Simulation summary

orthorhombic CO2 (Pnma), at p = 1 GPa / PBEsol+D3(BJ) / calculated band gap Eg 6.53 eV
hexagonal CrN (P6_3/mmc) / r²SCAN / calculated band gap Eg 0.00 eV
tetragonal ordered Sr0.5Ca0.5F2 (P4/mmm) / r²SCAN / calculated band gap Eg 7.63 eV
rhombohedral Ru2PtAl4 (R-3m) / GGA-PBEsol / calculated band gap Eg 0.00 eV
monoclinic HfZr2N3 (P2_1/m) / HSEsol / calculated band gap Eg 0.00 eV
rhombohedral Sc4RuNi2Zn (R-3m) / DFT-LDA / calculated band gap Eg 0.00 eV
V4C2SnPb (P-6m2) / GGA-PBEsol / calculated band gap Eg 0.00 eV
rhombohedral CS2 (R-3c) / r2SCAN+rVV10 / calculated band gap Eg 3.07 eV
CH7N7O4 (Pc), at 2 GPa / DD-r2SCANH / calculated band gap Eg 5.30 eV
orthorhombic LiTaO3 (Pnma) / HSE / calculated band gap Eg 4.16 eV; vs experiment: LiTaO3 (R3c): band gap = 4.7 eV
orthorhombic Nb3CN2 (Immm), +3% [010]/[001] shear strain / r2SCAN+rVV10 / calculated band gap Eg 0.00 eV
gamma-MoC, -2% uniaxial deformation along [1-100] / HSE / calculated band gap Eg 0.00 eV; vs experiment: unstrained MoC (NaCl type, Fm-3m): band gap = 0 eV (a metal, no gap)